According to r²SCAN+D3(BJ), C5H12Cl2N4OZn (space group No. 2) (at 6 GPa) (remark: doubtful: two programs disagree under rVV10) has a hole mass (harmonic mean over directions) of 5.394 m_e. At the DFT (PBEsol) level, Li4Ge2S5O (space group No. 8) shows a hole mass (harmonic mean over directions) of 0.885 m_e. At the SOGGA level, Kr (space group No. 194) (remark: doubtful) shows a hole mass (harmonic mean over directions) of 3.217 m_e. According to DFT (PBEsol), KLaSSe (space group R3m) has a hole mass (harmonic mean over directions) of 0.712 m_e, a shear modulus (Hill average) of 22.20 GPa, a Young's modulus (Hill average) of 55.63 GPa, an elastic constant C11 of 77.69 GPa and an elastic constant C12 of 23.88 GPa. At the DFT (PBEsol) level, VAuF6 (space group No. 148) (remark: doubtful) shows a hole mass (harmonic mean over directions) of 1.215 m_e. According to hybrid DFT (HSE06), Fr2AsOF5 (space group No. 107) (-2.4% uniaxial strain along [110], other dimensions held) (remark: doubtful) has a hole mass (harmonic mean over directions) of 2.624 m_e. According to HSE06+D3, AsOF (space group No. 9) (at 8 GPa) (remark: doubtful) has a hole mass (harmonic mean over directions) of 1.400 m_e. At the rVV10 level, C4Br4S3 (space group P-1) (remark: doubtful) shows a hole mass (harmonic mean over directions) of 2.631 m_e. According to SCAN+rVV10, BaPrAlO4 (space group I4mm) has a hole mass (harmonic mean over directions) of 3.659 m_e and a largest spin moment on one atom of 1.889 μB. According to DFT (r2SCAN), Al4InYSc6N12 (space group No. 8) has a hole mass (harmonic mean over directions) of 1.876 m_e. At the DFT-LDA level, HgNaTe (space group No. 12) shows a hole mass (harmonic mean over directions) of 0.369 m_e. At the TASK level, rock-salt AlN (+0.75% uniaxial strain along [001]) shows a hole mass (harmonic mean over directions) of 0.651 m_e.